Crystal & Space group & System & Theory & Remark & Result \\
\hline
Fr1 La1 S2 & P6_3/mmc & using the FrLuS2 cell parameters & LAK & - & theoretical E_gap 2.71 eV \\
Hg3ZnS3Se & P3m1 & - & M06-SX & - & theoretical minimum vertical band gap 0.618 eV \\
Cu3 Pt2 & R-3m & (0001) biaxial strain, ε = +2.4% & MEAM (force field) & without LO-TO splitting & highest Γ-point phonon frequency 202 cm^-1 \\
As2 Ba1 Mg1 Sr1 & Cmc2_1 & at a pressure of 2 GPa & PBEsol & without LO-TO splitting & highest Γ-point phonon frequency 285 cm^-1 \\
YPt4CuGa2 & P4/mmm & on the lattice of YRh4CuGa2 & HISS+SOC & - & density of states within about 0.2 eV of the Fermi energy 0.406 states/eV per atom \\
CoNi2RhAl4 & Pmmm & - & PBEsol & without LO-TO splitting & highest Γ-point phonon frequency 414 cm^-1 \\
CdSn4SeTe4 & I4mm & - & PBEsol & - & mean atomic volume 29.3 A^3/atom \\
Ba3 S7 Ti2 & I4/mmm & - & HSE06 & doubtful & theoretical minimum vertical band gap 0.792 eV \\
B6 In2 N5 P3 & P3m1 & - & LDA & - & density of states within about 0.4 eV of the Fermi energy 0.062 states/eV per atom \\
In1 Ni3 Sn2 & P6/mmm & (0001) biaxial strain, ε = -1.5% & SG4 & - & mean atomic volume 16.4 A^3/atom \\
Al1 Bi1 O6 Sr2 & I4/m & - & HSE06 & - & mean atomic volume 12.5 A^3/atom \\
Al3 Ta1 Ti2 & P2/m & - & MACE-MPA-0 (machine-learned potential) & - & bulk modulus K 145 GPa \\